Ti5Si3 (P63/mcm), Mn5Si3 structure, sheared on the (01-10) plane in the [2-1-10] direction, all other stresses zero
functional: r2SCAN
remark: run without spin, though a magnetic state lies lower at the highest stress
relative volume change at 1.4% shear strain: 0.0 %
relative volume change at 3.5% shear strain: 0.1 %
relative volume change at 7% shear strain: 0.2 %
relative volume change at 10.5% shear strain: 0.5 %
relative volume change at 14% shear strain: 0.8 %
relative volume change at 17.5% shear strain: 1.3 %

perovskite BaTiO3 with 2 Ba replaced by Bi and 2 Ti by Sc in a supercell of 8 formula units, one special quasirandom structure, stress-free
functional: PBEsol
remark: not checked against measurements
ΔE vs. 0.75 BaTiO3 (perovskite) + 0.25 BiScO3 (perovskite): 54.9 meV per formula unit

4H-SiC(0001), with one OH on each top Si atom, surface O atom (bonded to Si, and to Si of the adsorbate; level with the adsorbate-free surface's top heavy atom) beside the adsorbed product of the step O-H* + SiH3(NiPr2) → O-SiH3* + HNiPr2, coverage 1.02 per nm²
functional: r²SCAN+rVV10
remark: an idealized termination; the product may have lower forms
bond length d(O-Si): 1.62 Å
oxygen–silicon bond distance to the adsorbate: 1.62 Å

baddeleyite (ZrO2), complex of a Cl-for-O substitution and a Sr-for-Zr substitution, charge state +3, at the O site coordinated by 3 Zr at 2.05–2.16 Å
functional: r2SCAN
remark: such values missed their lab check, which had only other elements
ΔEB(Zr 3d) w.r.t. perfect bulk (initial-state approx., 1 atom, 2.7 Å from defect center): 0.60 eV
ΔEB(Zr 3d) w.r.t. perfect bulk (initial-state approx., 1 atom, 3.4 Å from defect center): 0.63 eV
ΔEB(Zr 3d) w.r.t. perfect bulk (initial-state approx., 1 atom, 3.5 Å from defect center): 0.56 eV
ΔEB(Zr 3d) w.r.t. perfect bulk (initial-state approx., 1 atom, 3.8 Å from defect center): 0.62 eV

Ge(001)-(2×1):H surface, apart from the reacting sites, reaction I* + H* → HI(g) (recombinative desorption) at the two atoms of one dimer (Ge-I and Sn-H), in-plane supercell area 2.56 nm²
functional: r²SCAN+rVV10
remark: this method missed its lab check on barriers
forward activation energy: 1.60 eV
energy barrier of the reverse surface reaction, from adsorbed products: 0.01 eV
overall barrier height, largest energy difference between any state and a later, higher one, counting desorption: 2.06 eV

bare α-Al2O3(1-102), ordered monolayer of the amine C8H19N (R-NH2 → RNH2*, R = octyl), 2.74 molecules per nm², 2 per cell
functional: r²SCAN+rVV10 on rev-vdW-DF2 geometries
remark: not checked against measurements
average reaction energy per adsorbate (uncoated surface and gas as reference, negative = favourable): -2.40 eV

ordered Mg0.125Zn0.875Se (F-43m), W-for-Zn substitution, alloy with ordered site occupancy, 4b crystallographic site with 4 adjacent selenium atoms, 2.47 Å away on average
functional: r2SCAN
remark: the spin is unsure
number of unpaired electrons per defect of charge +2: 2
number of unpaired electrons per defect of charge 0: 0.0
m_loc(W), q = +2, PAW-sphere projection: 1.61 μB

H-terminated Si(110) (one H per surface Si atom), etch step H2O2(g) → H2O (near the surface, with no covalent bond to it) + O (on the site's own Si and its neighbour Si), with the surface's Si-Si parted (the first reaction of H2O2 near the Si-Si back bond of (*Si)(*SiH)SiF2; once the site has reacted with 1 HF), A_cell = 1.25 nm²
functional: r²SCAN+rVV10
vibrational zero-point correction to ΔE‡ with respect to the pre-reaction adsorption complex: -0.03 eV
change in zero-point energy from the separated reactants to the transition state: 0.01 eV
zero-point energy correction to the adsorption energy prior to reaction: 0.05 eV
ΔZPE_rxn (separated reactants → product): 0.05 eV

H/Ge(100)-(2×1) (1 ML, one H per dimer atom), O atom (in OH; bonded to H, and to Ge of the surface) of reacted atomic O (turned into OH (with H from the slab, on Ge)), θ = 0.78 nm⁻²
functional: r²SCAN on r²SCAN+rVV10 geometries
remark: other products may be lower
Bader atomic charge q(O) in the electronic ground state: -1.24 e
QTAIM charge of O in the presence of the core hole, including the hole's charge: -0.76 e
extra electrons in the adsorbate's Bader volumes with the core hole relative to the ground state (overestimate of charge transfer): 0.33

amorphous gallium-zinc oxide (1:2 Ga:Zn), Ga atom (bonded to 4 O at 1.84 to 1.92 Å), quenched sample no. 7, free of defects
functional: LAK on r²SCAN geometries
remark: such values missed their lab check; a learned potential made the glass
⁷¹Ga quadrupole coupling C_Q (eQV_zz/h): 14.6 MHz

amorphous indium-gallium oxide (1:5 In:Ga), Ga atom (bonded to 4 O; 3.60 Å from the defect) at an O vacancy (charge +2; the missing O was bonded to 1 In and 2 Ga; nearest metals Ga at 2.1 Å, Ga at 2.4 Å, In at 2.5 Å, Ga at 3.6 Å and Ga at 3.6 Å)
functional: r2SCAN
remark: not checked against measurements; a learned potential made the glass; includes a lasting rearrangement of the glass; without the cell's charged background, about 0.2 eV higher per unit of positive charge; with the core hole its sign may differ
initial-state gallium 1s core-electron binding energy minus its mean value in the film without defects: -0.03 eV
initial-state contribution to the Ga 1s binding energy shift, referenced to the same atom with no defect present: -0.16 eV

reaction (CH3)2NNH2* → N(CH3)2* + NH2* on Ru(0001) precovered with 1.3 cod per nm², 1.59 nm² cell, cod: 1,5-cyclooctadiene
functional: rev-vdW-DF2
remark: this method missed its lab check on clean surfaces' barriers
forward barrier Ea,fwd, referenced to the adsorbed reactant: 0.28 eV

Ag(100) + 9.0 O/nm² (adsorbed on the bare surface), removal of one surface atom as AgO(g), 1.33 nm² slab cell
functional: RPBE//r²SCAN+rVV10
remark: not checked against measurements; a rebuilt layer, which a real surface needn't reach; an upper bound
minimum removal energy over the sites sampled, any ligands coming from the surface: 3.20 eV

a-InGaZnO (In:Ga:Zn = 2:3:1), Ga atom (bonded to 5 O; 3.09 Å from the defect) at an O vacancy (charge +2; the missing O was bonded to 2 In and 1 Ga; nearest metals In at 2.1 Å, In at 2.4 Å, Ga at 2.8 Å, Ga at 3.1 Å and Zn at 3.3 Å)
functional: r2SCAN
remark: not checked against measurements; a learned potential made the glass; includes a lasting rearrangement of the glass; without the cell's charged background, about 0.2 eV higher per unit of positive charge; with the core hole its sign may differ
initial-state gallium 1s core-electron binding energy minus its mean value in the film without defects: 0.06 eV
initial-state contribution to the Ga 1s binding energy shift, referenced to the same atom with no defect present: -0.15 eV

initially bare NiSi(010), in the setting Pnma, whose b is the shortest axis, after adsorbing 3.5 N per nm², reaction N(g) → N(surface), 1.13 nm² cell
functional: RPBE//r²SCAN+rVV10
remark: not checked against measurements; a rebuilt layer, which a real surface needn't reach; the starting surface has a lower form
coverage-averaged reaction energy, 0 → this coverage: -5.51 eV

cubic CaF2, complex of a La-for-Ca substitution and a La-for-Ca substitution, most stable configuration of each charge state
functional: r2SCAN
remark: the spin is unsure; not checked against measurements
(+/0) charge transition level above the VBM: 6.78 eV
∂(ε(+1/0) − E_VBM)/∂P: 13 meV/GPa
pressure dependence of the (+1/0) level depth below EC, d(EC − ET)/dP: 54 meV/GPa

a-InGaZnO (In:Ga:Zn = 2:1:2), O atom (bonded to 3 In and 1 Ga; to 2 In and 1 Ga without the defect; 3.21 Å from the defect) at an O vacancy (charge 0; the missing O was bonded to 2 In, 1 Ga and 1 Zn; nearest metals Zn at 1.5 Å, Ga at 1.6 Å, In at 2.7 Å, In at 2.7 Å and Zn at 3.2 Å)
functional: r2SCAN
remark: not checked against measurements; a learned potential made the glass; with the core hole its sign may differ
initial-state oxygen 1s core-electron binding energy minus its mean value in the film without defects: 0.07 eV
initial-state contribution to the O 1s binding energy shift, referenced to the same atom with no defect present: 0.05 eV

polar orthorhombic ZrO2 (space group 29) with cation-site Be at 3.12% and compensating O vacancies on 1.56% of the O sublattice, Zr31BeO63 SQS (one configuration), (111) film strained biaxially by +2%, collective polarization reversal, anions crossing the cation planes, Pbcm-mediated
functional: HSE06 on r²SCAN+rVV10 geometries
calculated band gap (at the transition state): 4.7 eV

monoclinic HfO2 (P21/c), La on Hf's site next to W on Hf's site, charge -2, spin 3/2, about C1 symmetry, nucleus: Hf with 7 O at 2.01 to 2.25 Å, 3.87 Å from the atom with the most spin
functional: r²SCAN on HSE06 geometries
net spin within the atom's Voronoi cell: 0.035 electrons

an O vacancy with added H near the interface of amorphous ZrO2 on amorphous Al2O3, 5.2 Å into the amorphous Al2O3 from interface 1
functional: r2SCAN
remark: one site in one model; a nearby site is lower; a lower state of another sort isn't counted; a lower structure may be missing; the passivant doesn't stay bonded at the defect; includes a wider rearrangement of the stack; its depth differs with its charge; not checked against measurements
binding energy Eb referenced to an isolated H atom, positive for a bound state, for the Fermi level at the valence band maximum of amorphous ZrO2: 5.91 eV

OH-terminated α-cristobalite SiO2(101) with 4.9 single Si-OH groups per nm², gain peak (mostly the O-H stretch of hydrogen-bonded OH bonded to Si; the lower in wavenumber of 2 such) in the infrared difference spectrum (after less before, reacting groups only, field normal to the surface, 20 cm-1 line width) of the step Hf-O-H* + InMe3 → Hf-O-InMe2* + CH4 (earlier: HfCl4 binds at O-H and loses Cl as HCl, then H2O replaces the grafted group's Cl with OH, releasing HCl (three times)), 1.6 nm² per periodic cell
functional: r²SCAN+rVV10
remark: not checked against measurements; the product may have lower forms
IR intensity gained per cell (single-line equivalent at equal height): 420 km/mol

adsorbate-free Cu (111) facet, C atom (bonded to 3 H and N; one of 4 alike) of intact adsorbed SiH2(NMe2)2, θ = 1.14 nm⁻²
functional: r²SCAN on r²SCAN+rVV10 geometries
remark: the hole is probably overscreened in this small cell
QTAIM charge of C in the presence of the core hole, including the hole's charge: -0.77 e
extra electrons in the adsorbate's Bader volumes with the core hole relative to the ground state (overestimate of charge transfer): 0.54

GaAs(110) + 11.8 H/nm² (adsorbed on the bare surface), 1.35 nm² slab cell
functional: r²SCAN+rVV10
remark: a rebuilt layer, which a real surface needn't reach; from a provisional projection
arithmetic mean of the H-Ga ICOHP over added H atoms bonded to 1 Ga: -5.85 eV
ICOBI bond index of the H–Ga bonds, averaged over added H with Ga coordination number 1: 0.92

gas-phase dissociative ionization e⁻ + Mo(CO)5(SMe2) → Mo(CO)5⁺ + Me2S + 2 e⁻
functional: r²SCAN-D4//ωB97X-D3(BJ)
remark: not checked against measurements
thermodynamic threshold (T = 0 K): 9.87 eV

ZnTe (F-43m), Si on Te's site, charge -2, no free-carrier scattering, 1e20 defects/cm³
functional: HSE06 (partly with r²SCAN force constants) + T-matrix and Boltzmann transport
remark: the same calculation in r2SCAN missed its lab check on dopants that give free carriers; the defect's scattering is probably a little low; the change in the bonds probably reaches beyond the atoms calculated
phononic thermal conductivity kph at 200 K: 19.5 W/(m K)
phononic thermal conductivity kph at 400 K: 10.1 W/(m K)
phononic thermal conductivity kph at 600 K: 6.50 W/(m K)

amorphous indium-zinc oxide (5:1 In:Zn), O atom (bonded to 3 In and 1 Zn; 2.90 Å from the defect) at interstitial H (charge +1; as a hydroxyl; nearest metals In at 2.6 Å, In at 2.6 Å, In at 2.6 Å, In at 2.8 Å and Zn at 2.8 Å)
functional: HSE06 on r²SCAN geometries
remark: such values missed their lab check; a learned potential made the glass; includes a lasting rearrangement of the glass
NQCC C_Q for ¹⁷O: 2.68 MHz

fully strained Si0.5Ge0.5 epilayer on (001)-oriented silicon, Ge atom (bonded to 1 Si at 2.41 Å and 2 Ge at 2.46 to 2.53 Å; 2.0 Å from the defect's centre; 2.0 Å into the Si0.5Ge0.5 from the interface) at a Si vacancy (charge -1; spin moment 1 μB; 0.7 Å into the Si0.5Ge0.5 from the interface) in a stack
functional: PBEsol ΔSCF on HSE06 geometries
remark: atoms' shifts narrowly missed their lab check; one small model of the interface; the mean of any spin-split line
Ge 2p XPS peak shift towards higher binding energy from the mean peak position inside defect-free Si0.5Ge0.5: -0.69 eV

wurtzite GaN with Be on 25% of the cation sites and Zr on 25% of the cation sites, stress-free, one quasi-random Ga24Be12Zr12N48 cell, uniform polarization reversal through the layered hexagonal structure
functional: r²SCAN+rVV10
average anion displacement during polarization switching, measured against the cations: 1.038 Å
effective charge of an anion over its travel: -2.92 e

SiH3SiH2 on the Si-terminated (110) surface of Mo3Si precovered with 4.4 Cl/nm², slab cell with a surface area of 1.35 nm²
functional: r²SCAN+rVV10//rev-vdW-DF2
remark: the same calculation in rev-vdW-DF2 missed its lab check on clean surfaces; the layer rearranges into a higher form than its reference, and a lower one may exist; an adsorbate has partly split; an adsorbed state may be short-lived
formation energy with SiH4(g) and H2(g) as reference states: -2.18 eV
adsorption energy difference from the bare surface (positive if weaker): -0.11 eV

bare Cu2O(111), C atom (bonded to H, N and C; one of 2 alike) of intact adsorbed pyridine, coverage 0.81 per nm²
functional: PBEsol ΔSCF on r²SCAN+rVV10 geometries
remark: its lab check passed, but had no case like this; another termination may be more stable; the surface is metastable, as it has a lower form; includes a rearrangement of the slab; less sure, as electrons probably drifted into a level that the hole pulls down
C 1s binding energy (referenced to the vacuum level of the adsorbate-free surface, calibrated to one measured line): 291.23 eV

Ir(100) + 3.4 Cl/nm² (adsorbed on the bare surface), reaction HCl(g) → Cl(surface) + 1/2 H2(g), 1.18 nm² slab cell
functional: rev-vdW-DF2//r²SCAN+rVV10
remark: r2SCAN+rVV10 missed its lab check
coverage-averaged reaction energy, 0 → this coverage: -1.21 eV

the reaction AlI4* → AlI3* + I* on Al/Cu-terminated θ-CuAl2(101)
functional: harmonic transition-state theory on rev-vdW-DF2
remark: this method missed its lab check on barriers
log10 of the forward rate coefficient in s⁻¹ at 200 °C: 9.5
log10 of the forward rate coefficient in s⁻¹ at 300 °C: 10.0
log10 of the forward rate coefficient in s⁻¹ at 400 °C: 10.4
lg(k_rev/s⁻¹) at 300 °C, site-normalised, unit coverages: 1.8